WMo$_{3}$Se$_{8}$ (tungsten molybdenum selenide) [Pmm2, orthorhombic], (010)-plane biaxial strain: -1.5% | optB88-vdW | directionally averaged hole effective mass (harmonic mean): 1.072 m_e | strain energy per atom: 6.380 meV/atom | average of the two in-plane principal stresses (tension taken as positive): -3.242 GPa
CaSnF$_{6}$ (calcium tin fluoride) [R-3, rhombohedral] | DFT-PBE (remark: doubtful) | directionally averaged hole effective mass (harmonic mean): 6.541 m_e
O$_{8}$SiSn$_{3}$ [P2/m, monoclinic], under 20 GPa | DFT (r2SCAN) | directionally averaged hole effective mass (harmonic mean): 1.905 m_e
Ba$_{2}$YNbO$_{6}$ (barium yttrium niobium oxide) [Fm-3m, cubic], (111)-plane biaxial strain: -2% | rev-vdW-DF2 | directionally averaged hole effective mass (harmonic mean): 1.331 m_e | strain energy per atom: 10.41 meV/atom | average of the two in-plane principal stresses (tension taken as positive): -5.515 GPa
GeO$_{4}$Sn [Pmn2$_{1}$, orthorhombic], [100] axis strained by +1.5%, remaining dimensions unchanged | DFT-PBE | directionally averaged hole effective mass (harmonic mean): 1.529 m_e | strain energy per atom: 2.907 meV/atom | uniaxial normal stress (compression negative): 5.811 GPa
YInGa$_{2}$O$_{6}$ (yttrium indium gallium oxide) [P-3m1, trigonal] | DFT-PBE | directionally averaged hole effective mass (harmonic mean): 2.031 m_e
Ga$_{4}$SSe$_{3}$ [P3m1, trigonal] | DFT (LDA) | directionally averaged hole effective mass (harmonic mean): 0.253 m_e
ZrTiO$_{4}$ (zirconium titanium oxide) [Pmn2$_{1}$, orthorhombic], (001)-plane biaxial strain: -1% | DFT (LDA) | directionally averaged hole effective mass (harmonic mean): 3.528 m_e